Simulation summary

compound	symmetry	method	result	expt.
TlCrICl2	P4mm	DFT (r2SCAN)	D_calc 5.29 g cm⁻³; cohesive energy 2.98 eV/atom; Fermi-level density of states 0.186 per eV per atom	-
Pb₂CuF₆	I4/mmm	DFT (r2SCAN)	D_calc 8.07 g cm⁻³; energy above the convex hull of competing phases 9 meV/atom; cohesive energy 3.95 eV/atom; Fermi-level density of states 0.09 per eV per atom	-
BiFeO₃	R3̄	r2SCAN+U	D_calc 6.66 g cm⁻³; energy above the convex hull of competing phases 72 meV/atom	BiFeO3 (R3c): density = 8.38 g/cm³ (bulk)
Pt9B	R3m	DFT (PBE)	D_calc 19.78 g cm⁻³; energy above the convex hull of competing phases 29 meV/atom; cohesive energy 5.66 eV/atom; Fermi-level density of states 1.47 per eV per atom	-
EuOs3B2	P6/mmm	DFT (r2SCAN)	D_calc 15.25 g cm⁻³; energy above the convex hull of competing phases 101 meV/atom; cohesive energy 6.70 eV/atom; Fermi-level density of states 0.81 per eV per atom	-
Rb₂AgPtBr₆	I4/mmm	HSEsol	D_calc 5.35 g cm⁻³	-
CsBaAlF₆	F4̄3m	DFT (r2SCAN)	D_calc 4.64 g cm⁻³; cohesive energy 5.10 eV/atom	-
AuBe2N	P3m1	DFT (r2SCAN)	D_calc 9.44 g cm⁻³; energy above the convex hull of competing phases 126 meV/atom; cohesive energy 4.63 eV/atom; Fermi-level density of states 0.09 per eV per atom	-
CaMg₄GeAs₂	P3̄m1	DFT (r2SCAN)	D_calc 3.19 g cm⁻³; energy above the convex hull of competing phases 132 meV/atom; cohesive energy 3.03 eV/atom	-
SrNiN	Cmcm	r2SCAN+rVV10	D_calc 4.89 g cm⁻³; cohesive energy 4.50 eV/atom; Fermi-level density of states 0.16 per eV per atom	-
Ta₃Mo₂C₂N₃	Amm2	r2SCAN+rVV10	D_calc 12.59 g cm⁻³; energy above the convex hull of competing phases 38 meV/atom; cohesive energy 7.58 eV/atom; Fermi-level density of states 0.06 per eV per atom	-
Ti₂NbC	P6₃/mmc	DFT (r2SCAN)	D_calc 5.78 g cm⁻³; energy above the convex hull of competing phases 99 meV/atom; Fermi-level density of states 0.89 per eV per atom	-
CuFeF4	I4/mcm	DFT (r2SCAN)	D_calc 5.05 g cm⁻³; energy above the convex hull of competing phases 119 meV/atom; cohesive energy 4.10 eV/atom; Fermi-level density of states 0.90 per eV per atom	-
Na₃Ni₁₁Co₃O₂₈	P1	r2SCAN+rVV10	D_calc 4.31 g cm⁻³; energy above the convex hull of competing phases -7 meV/atom; cohesive energy 4.55 eV/atom	-
TaOs	P4/mmm	DFT (r2SCAN)	D_calc 19.30 g cm⁻³; cohesive energy 8.30 eV/atom; Fermi-level density of states 1.021 per eV per atom	-
ZnAl₂S₄	Pc	r2SCAN+rVV10	D_calc 2.84 g cm⁻³; energy above the convex hull of competing phases 26 meV/atom; cohesive energy 4.26 eV/atom	ZnAl2S4 (wurtzite, P63mc): density = 2.727 g/cm³ (prepared at 1100 C, X-ray diffraction)
Rb₂NaHoF₆	I4/m	DFT (r2SCAN)	D_calc 4.61 g cm⁻³; energy above the convex hull of competing phases -18 meV/atom	-
Sc₂Ru₃Os	P6₃/mmc	DFT (r2SCAN)	D_calc 9.97 g cm⁻³; energy above the convex hull of competing phases 1 meV/atom; cohesive energy 6.25 eV/atom; Fermi-level density of states 1.01 per eV per atom	-
K₂Fe₃As₄	Ibam	DFT (r2SCAN)	D_calc 4.30 g cm⁻³; cohesive energy 3.32 eV/atom	-
Eu₃(PO₄)₂	R3̄m	DFT (PBE)	D_calc 2.75 g cm⁻³; cohesive energy 5.32 eV/atom; Fermi-level density of states 0.60 per eV per atom	-
double perovskite Cs2NaFeCl6	Fm-3m	r2SCAN+U+rVV10	D_calc 3.43 g cm⁻³	-
LuFe4Si2	Cmmm	DFT (r2SCAN)	D_calc 7.59 g cm⁻³; energy above the convex hull of competing phases 112 meV/atom; cohesive energy 4.91 eV/atom; Fermi-level density of states 0.80 per eV per atom	-
Li₂MnPO₃N	Pmn2₁	r2SCAN+rVV10	D_calc 3.27 g cm⁻³; energy above the convex hull of competing phases 131 meV/atom; cohesive energy 4.91 eV/atom	-
NaMnTe₂	P3₁21	DFT (r2SCAN)	D_calc 4.93 g cm⁻³; energy above the convex hull of competing phases 107 meV/atom; cohesive energy 2.86 eV/atom; Fermi-level density of states 0.28 per eV per atom	NaMnTe2 (P3m1): density = 4.068 g/cm³ (single crystal, X-ray density, single-crystal X-ray diffraction)
FeZn₂	P4/mmm	DFT (PBE)	D_calc 6.49 g cm⁻³; energy above the convex hull of competing phases 142 meV/atom; cohesive energy 2.27 eV/atom; Fermi-level density of states 0.65 per eV per atom	-
monoclinic SiAs	C2/m	r2SCAN+rVV10	D_calc 3.74 g cm⁻³; energy above the convex hull of competing phases -35 meV/atom; cohesive energy 4.05 eV/atom	density = 3.76 g/cm³
Li3BeCd2P3	Cc	DFT (r2SCAN)	D_calc 3.85 g cm⁻³; energy above the convex hull of competing phases 48 meV/atom; cohesive energy 2.87 eV/atom	-
Sr3MoO6	R-3	DFT (PBEsol)	D_calc 4.83 g cm⁻³	-
NaNi₃GaO₅	P2₁/m	DFT (r2SCAN)	D_calc 6.07 g cm⁻³; energy above the convex hull of competing phases 30 meV/atom; cohesive energy 4.70 eV/atom	-
B₉O₁₃Cl	C2	r2SCAN+rVV10	D_calc 2.45 g cm⁻³; energy above the convex hull of competing phases 10 meV/atom; cohesive energy 6.62 eV/atom	-
LaRhAs	P6₃/mmc	DFT (PBE)	D_calc 7.89 g cm⁻³; energy above the convex hull of competing phases 23 meV/atom; cohesive energy 5.43 eV/atom; Fermi-level density of states 1.09 per eV per atom	-
VTcI₆	P31m	r2SCAN+rVV10	D_calc 5.39 g cm⁻³; energy above the convex hull of competing phases -34 meV/atom; cohesive energy 3.03 eV/atom	-